crystal & case & method & remark & result \\
\hline
clean ZrN(100) surface & ordered monolayer of the phosphonic acid C12H27O3P (R-PO(OH)2 → RPO3H* + ½ H2, R = dodecyl), 3.18 molecules per nm², 1 per cell & optB88-vdW on rev-vdW-DF2 geometries & not checked against measurements & per-molecule reaction energy ΔE$_{r}$ (from the uncoated surface and gaseous reactant, ΔE$_{r}$ < 0 favorable) -5.38 eV \\
porous organosilicate glass (SiCOH) with two methyl groups to three Si (modelled as Si27C18O45H54) & reaction Si-CH3 + CH3OH → Si-OCH3 + CH4 of one molecule with one Si-CH3 bond, at one 1.84 Å bond picked as typical, with the attacked Si bonded to 3 O and 1 C, and the leaving C to 3 H and 1 Si at angles of 111°, 111° and 111° to the bond & r2SCAN+rVV10 & the glass is a bond-switching model & theoretical zone-center band gap of the bare supercell before adding the molecule 6.24 eV; theoretical HOMO–LUMO gap of the reactant-complex cell at Γ 5.05 eV; theoretical supercell bandgap at the Γ point in the transition state 5.18 eV; theoretical Γ-point band gap of the product supercell 5.83 eV \\